First-principles data

Crystal, Space group, Case, Method, Remark, Result
diamond cubic elemental silicon, -, "Pt(Si) defect, charge +1, spin 1/2, about C3v symmetry, nucleus: Si with 4 Si at 2.35 to 2.37 Å, 7.79 Å from the atom with the most spin, mean of 3 alike", HSE06, -, net spin on the atom (in its Voronoi cell) 0.016 electrons; net s spin on the atom (in its PAW sphere) 0.001 electrons; net p spin on the atom (in its PAW sphere) 0.006 electrons; net d spin on the atom (in its PAW sphere) 0.001 electrons
hexagonal lanthanum sesquioxide, P-3m1, "F(O) defect, charge 0, spin 1/2, on the O site with 6 La at a mean 2.73 Å, about C3v symmetry, nucleus: F with 6 La at 2.79 to 2.84 Å and 6 O at 3.08 to 3.11 Å, part of the defect, 5.04 Å from the atom with the most spin", HSE06, this charge is never the stable one; the defect's images may have set the spin's place, net spin on the atom (in its Voronoi cell) 0.021 electrons
monoclinic hafnium(IV) oxide, P21/c, "H(i)–H(i) center, charge +1, spin 1/2, about C1 symmetry, nucleus: Hf with 7 O at 2.06 to 2.25 Å, 3.2 Å from the atom with the most spin", r2SCAN on HSE06 geometries, this charge is never the stable one, net spin on the atom (in its Voronoi cell) 0.146 electrons
4H-SiC, P63mc, "B on C's site next to F on C's site, 4H polytype, charge +1, spin 1/2, on the quasi-cubic site of C and the quasi-cubic site of C, about C1 symmetry, nucleus: Si with 4 C at 1.87 to 1.89 Å, 2.91 Å from the atom with the most spin", DD-PBE0 on HSE06 geometries, this charge is never the stable one, net spin on the atom (in its Voronoi cell) 0.019 electrons
α-quartz silicon(IV) oxide, -, "C(Si)–H(i) center, charge 0, spin 1/2, about C1 symmetry, nucleus: Si with 4 O at 1.60 to 1.65 Å, 2.67 Å from the atom with the most spin", HSE06, this charge is never the stable one, net spin on the atom (in its Voronoi cell) 0.004 electrons; net s spin on the atom (in its PAW sphere) 0.002 electrons; net p spin on the atom (in its PAW sphere) 0.002 electrons; net d spin on the atom (in its PAW sphere) 0.001 electrons
beta-trisilicon tetranitride, -, "B(Si)–C(N) center, charge +1, spin 1/2, on the N site with 3 Si at a mean 1.73 Å, about C1 symmetry, nucleus: Si with 4 N at 1.71 to 1.91 Å, 2.81 Å from the atom with the most spin", DD-PBE0 on HSE06 geometries, -, net spin on the atom (in its Voronoi cell) 0.021 electrons